We ran scalar-relativistic r2SCAN on an isolated system of one neutral cobalt atom and one neutral technetium atom (lowest electronic state found, head-on collision, vs. center-of-mass energy) (remark: not checked against measurements) and found that its apsis of the collision at 300 eV is 0.799 Å, its apsis of the collision at 1000 eV is 0.600 Å and its apsis of the collision at 3000 eV is 0.4226 Å.
When an isolated system of one neutral gallium atom and one neutral rhodium atom (lowest electronic state found, head-on collision, vs. center-of-mass energy) is calculated with scalar-relativistic LDA (remark: not checked against measurements), the apsis of the collision at 1000 eV is 0.616 Å and the apsis of the collision at 3000 eV is 0.446 Å.
We ran scalar-relativistic CCSD(T) on an isolated system of one neutral magnesium atom and one neutral germanium atom (lowest electronic state found, head-on collision, vs. center-of-mass energy) (remark: not checked against measurements) and found that its apsis of the collision at 1000 eV is 0.4557 Å and its apsis of the collision at 3000 eV is 0.3018 Å.
We ran scalar-relativistic Hartree-Fock on an isolated system of one neutral oxygen atom and one neutral chlorine atom (lowest electronic state found, head-on collision, vs. center-of-mass energy) (remark: not checked against measurements) and found that its apsis of the collision at 1 eV is 1.341 Å, its apsis of the collision at 3 eV is 1.244 Å, its apsis of the collision at 10 eV is 1.096 Å, its apsis of the collision at 30 eV is 0.936 Å, its apsis of the collision at 100 eV is 0.743 Å and its apsis of the collision at 300 eV is 0.545 Å.
We ran scalar-relativistic CCSD(T) on an isolated system of one neutral ruthenium atom and one neutral tungsten atom (lowest electronic state found, head-on collision, vs. center-of-mass energy) (remark: not checked against measurements; lacks spin-orbit coupling, which matters here) and found that its apsis of the collision at 1 eV is 1.648 Å, its apsis of the collision at 3 eV is 1.604 Å, its apsis of the collision at 10 eV is 1.505 Å and its apsis of the collision at 30 eV is 1.358 Å.
When an isolated system of one neutral ruthenium atom and one neutral iodine atom (lowest electronic state found, head-on collision, vs. center-of-mass energy) is calculated with scalar-relativistic Hartree-Fock (remark: not checked against measurements), the apsis of the collision at 1000 eV is 0.717 Å and the apsis of the collision at 3000 eV is 0.516 Å.
We ran scalar-relativistic LDA on an isolated system of one neutral molybdenum atom and one neutral tantalum atom (lowest electronic state found, head-on collision, vs. center-of-mass energy) (remark: not checked against measurements; lacks spin-orbit coupling, which matters here) and found that its apsis of the collision at 1 eV is 1.598 Å, its apsis of the collision at 3 eV is 1.562 Å, its apsis of the collision at 10 eV is 1.476 Å, its apsis of the collision at 30 eV is 1.339 Å and its apsis of the collision at 100 eV is 1.136 Å.
When an isolated system of one neutral sodium atom and one neutral strontium atom (lowest electronic state found, head-on collision, vs. center-of-mass energy) is calculated with scalar-relativistic CCSD(T) (remark: not checked against measurements), the apsis of the collision at 1 eV is 2.653 Å, the apsis of the collision at 3 eV is 2.162 Å, the apsis of the collision at 10 eV is 1.651 Å, the apsis of the collision at 30 eV is 1.305 Å, the apsis of the collision at 100 eV is 0.952 Å and the apsis of the collision at 300 eV is 0.700 Å.
When an isolated system of one neutral krypton atom and one neutral molybdenum atom (lowest electronic state found, head-on collision, vs. center-of-mass energy) is calculated with scalar-relativistic MP2 (remark: not checked against measurements), the apsis of the collision at 3000 eV is 0.4601 Å.
We ran scalar-relativistic ωB97M-V on an isolated system of one neutral sodium atom and one neutral xenon atom (lowest electronic state found, head-on collision, vs. center-of-mass energy) (remark: not checked against measurements; the basis may hold a barely bound electron too tightly) and found that its apsis of the collision at 3000 eV is 0.3499 Å.
We ran scalar-relativistic CCSD(T) on an isolated system of one neutral vanadium atom and one neutral copper atom (lowest electronic state found, head-on collision, vs. center-of-mass energy) (remark: not checked against measurements; less sure, as one determinant describes the pair poorly) and found that its apsis of the collision at 30 eV is 1.184 Å.
When an isolated system of one neutral argon atom and one neutral thallium atom (lowest electronic state found, head-on collision, vs. center-of-mass energy) is calculated with scalar-relativistic ωB97M-V (remark: not checked against measurements), the apsis of the collision at 300 eV is 0.873 Å, the apsis of the collision at 1000 eV is 0.630 Å and the apsis of the collision at 3000 eV is 0.4404 Å.